Ta2Zn3Al [R-3m]
functional: r²SCAN
formation energy: -0.25 eV per atom

monoclinic La3TeS2Br3 [P21/m]
functional: r²SCAN+D4
weight loss as bromine in the first decomposition step: 18.8 %

Ra2SeBr2 [P-3m1]
functional: r²SCAN+rVV10
net spin moment: 0.00 μB per atom

PdRuF7 [P21/m]
functional: r²SCAN+rVV10
cell volume per atom: 14.3 Å³ per atom

PdVSiO5 [Cmme]
functional: r²SCAN+U
calculated minimum direct energy gap: 1.06 eV

tetragonal TaWSb2 [P-4m2], spin-unpolarized
functional: r²SCAN
crystal density: 8.67 g cm⁻³
cohesive energy per atom: 3.79 eV per atom
N(E_F): 2.09 per eV per atom

rhombohedral Mn2ScNbO6 [R3]
functional: r²SCAN
maximum atomic magnetic moment μ_max: 4.09 μ_B
saturation magnetisation μ_0M_s: 0.00 T
lowest energy among non-FM spin configurations, referenced to FM: -47.1 meV per magnetic atom

triclinic NaLuSi2O4(OH)4 [P1]
functional: r²SCAN+rVV10
crystal density: 4.41 g cm⁻³
energy relative to the most stable decomposition products: 32 meV atom⁻¹

tetragonal Na15Li2Te2 [I4/mmm], spin-unpolarized
functional: PBE
formation energy: -0.29 eV per atom

monoclinic Rh2Pt4GeSi [Cm]
functional: r²SCAN
net spin moment: 0.00 μB per atom

NaAlS2 [R-3m]
functional: HSE06
calculated minimum direct energy gap: 4.08 eV

hexagonal ScZnAl [P63mc]
functional: r²SCAN
cell volume per atom: 17.9 Å³ per atom

U2Rh6B [Fm-3m]
functional: r²SCAN
calculated electronic band gap: 0.00 eV

orthorhombic Hf3Ge2SiTe3 [Pmmn]
functional: r²SCAN+rVV10
calculated electronic band gap: 0.00 eV

orthorhombic MnPd2O3 [Ama2]
functional: r²SCAN
formation energy: -1.02 eV per atom

L10 NiCu [P4/mmm]
functional: r²SCAN
crystal density: 9.32 g cm⁻³
energy relative to the most stable decomposition products: 80 meV atom⁻¹
cohesive energy per atom: 4.19 eV per atom
N(E_F): 0.92 per eV per atom

cubic Cs2TaBr6 [Fm-3m]
functional: r²SCAN+rVV10
net spin moment: 0.11 μB per atom

monoclinic Co2Be7Si2 [Cm]
functional: PBE
net spin moment: 0.00 μB per atom

BaLa2ZnO5 [I4/mcm]
functional: r²SCAN
formation energy: -3.07 eV per atom

tetragonal Mg2NiH4 [I-42m]
functional: r²SCAN+rVV10
formation energy: -0.26 eV per atom

tetragonal CrO2 [I4/m], element: Li
functional: r²SCAN+U
V_avg for Li intercalation: 3.97 V
Li insertion capacity: 78 mAh/g

tetragonal LiV2Ru4As [P4/mmm]
functional: r²SCAN
compression modulus: 240 GPa

MnSbO4 [P-1]
functional: HSE06
calculated electronic band gap: 2.83 eV

orthorhombic KNa2BO3 [Pmmn]
functional: G₀W₀@r²SCAN, before the exciton
calculated G0W0 band gap without excitonic effects: 6.35 eV

(CO2)(Br2) [P21/c]
functional: r²SCAN+rVV10
calculated electronic band gap: 2.26 eV

orthorhombic NaTlCrCl4 [Pmmm]
functional: r²SCAN
calculated minimum direct energy gap: 2.41 eV

orthorhombic NiFeGaO4 [Imma]
functional: PBE
formation energy: -1.32 eV per atom

rhombohedral Tl2HgZnF6 [R-3]
functional: r²SCAN
net spin moment: 0.00 μB per atom

orthorhombic Eu2SiS4 [Fddd]
functional: PBE
formation energy: -1.51 eV per atom

tetragonal KOH·2H2O [P4mm]
functional: r²SCAN+rVV10
net spin moment: 0.00 μB per atom

cubic V2SiO4 [Fd-3m]
functional: PBE
maximum atomic magnetic moment μ_max: 2.24 μ_B
saturation magnetisation μ_0M_s: 0.96 T

hexagonal LiEuSb [P-6m2]
functional: r²SCAN
compression modulus: 35 GPa